Simulation summary

Q: What does r2SCAN meta-GGA give for reedmergnerite (NaSi3BO8)?
A: The constant-volume specific heat capacity at 298 K is 0.782 kJ/(kg K).

Q: What does r2SCAN meta-GGA give for alpha-BiB3O6 [C2]?
A: The constant-volume specific heat capacity at 298 K is 0.417 kJ/(kg K).

Q: What does r2SCAN+rVV10 give for Ba3TeSe2 [P-3m1]?
A: The constant-volume specific heat capacity at 298 K is 0.211 kJ/(kg K).

Task: estimate the r2SCAN meta-GGA result for Nd2MoO4(SeO3)2 [P-1].
Answer: constant-volume specific heat capacity at 298 K 0.407 kJ/(kg K)

Q: What does r2SCAN meta-GGA give for GaAlS3 [Cc]?
A: The constant-volume specific heat capacity at 298 K is 0.556 kJ/(kg K).

Task: estimate the r2SCAN meta-GGA result for BeO [F-43m].
Answer: constant-volume specific heat capacity at 298 K 0.993 kJ/(kg K)

Q: What does r2SCAN meta-GGA give for clinopyroxene MgGeO3 [C2/c]?
A: The constant-volume specific heat capacity at 298 K is 0.611 kJ/(kg K).

Task: estimate the r2SCAN meta-GGA result for Mg3MnS4 [P2/c].
Answer: constant-volume specific heat capacity at 298 K 0.709 kJ/(kg K)

Q: What does r2SCAN meta-GGA give for Na2LiAlP2 [Cmce]?
A: The constant-volume specific heat capacity at 298 K is 0.927 kJ/(kg K).

Q: What does r2SCAN+U give for SrFe3(P2O7)2 [P21/c]?
A: The constant-volume specific heat capacity at 298 K is 0.604 kJ/(kg K).

Q: What does r2SCAN meta-GGA give for carlfriesite (CaTe3O8)?
A: The constant-volume specific heat capacity at 298 K is 0.414 kJ/(kg K).

Q: What does r2SCAN meta-GGA give for CaSeO4 [I41/a]?
A: The constant-volume specific heat capacity at 298 K is 0.597 kJ/(kg K).

Task: estimate the r2SCAN+U result for MnV(PO4)2F2 [P-1].
Answer: constant-volume specific heat capacity at 298 K 0.697 kJ/(kg K)

Q: What does r2SCAN meta-GGA give for K3VO(CO3)(O2)2 [Cm]?
A: The constant-volume specific heat capacity at 298 K is 0.764 kJ/(kg K).

Task: estimate the r2SCAN+U result for RbVF3 [Pm-3m].
Answer: constant-volume specific heat capacity at 298 K 0.572 kJ/(kg K)

Task: estimate the r2SCAN+rVV10 result for Bi2ZnO4 [C2/m].
Answer: constant-volume specific heat capacity at 298 K 0.270 kJ/(kg K)

Q: What does r2SCAN meta-GGA give for CaZnOS [Pnma]?
A: The constant-volume specific heat capacity at 298 K is 0.562 kJ/(kg K).

Q: What does r2SCAN meta-GGA give for Ca3SeS2 [P-3m1]?
A: The constant-volume specific heat capacity at 298 K is 0.530 kJ/(kg K).

Q: What does r2SCAN+U+rVV10 give for CsTl2MnCl5 [I4/mcm]?
A: The constant-volume specific heat capacity at 298 K is 0.280 kJ/(kg K).

Task: estimate the r2SCAN meta-GGA result for Mg2HfO4 [C2/m].
Answer: constant-volume specific heat capacity at 298 K 0.445 kJ/(kg K)

Task: estimate the r2SCAN+U result for Ca3Mg2Fe(CO3)6 [P-1].
Answer: constant-volume specific heat capacity at 298 K 0.794 kJ/(kg K)

Q: What does r2SCAN+rVV10 give for K2LiTiAs2 [Ibam]?
A: The constant-volume specific heat capacity at 298 K is 0.494 kJ/(kg K).

Task: estimate the r2SCAN+rVV10 result for ordered InAs0.75P0.25 [Pmm2].
Answer: constant-volume specific heat capacity at 298 K 0.262 kJ/(kg K)

Task: estimate the r2SCAN+U result for TmCoO3 [Pnma].
Answer: constant-volume specific heat capacity at 298 K 0.333 kJ/(kg K)

Q: What does r2SCAN meta-GGA give for EuB4O7 [Pmn21]?
A: The constant-volume specific heat capacity at 298 K is 0.499 kJ/(kg K).

Task: estimate the r2SCAN+rVV10 result for NaMgSb [P4/nmm].
Answer: constant-volume specific heat capacity at 298 K 0.421 kJ/(kg K)

Task: estimate the r2SCAN+rVV10 result for Ba8SrSb6 [R-3].
Answer: constant-volume specific heat capacity at 298 K 0.193 kJ/(kg K)

Task: estimate the r2SCAN meta-GGA result for Cu2InAlS4 [I-42m].
Answer: constant-volume specific heat capacity at 298 K 0.448 kJ/(kg K)

Q: What does r2SCAN+rVV10 give for delta-RbPbI3?
A: The constant-volume specific heat capacity at 298 K is 0.184 kJ/(kg K).

Task: estimate the r2SCAN+U result for Li2VO(SO4)2 [I4cm].
Answer: constant-volume specific heat capacity at 298 K 0.822 kJ/(kg K)

Q: What does r2SCAN+rVV10 give for Hg3Te2Cl2 [I213]?
A: The constant-volume specific heat capacity at 298 K is 0.184 kJ/(kg K).

Task: estimate the r2SCAN meta-GGA result for Cu2TiS3 [C2/m].
Answer: constant-volume specific heat capacity at 298 K 0.497 kJ/(kg K)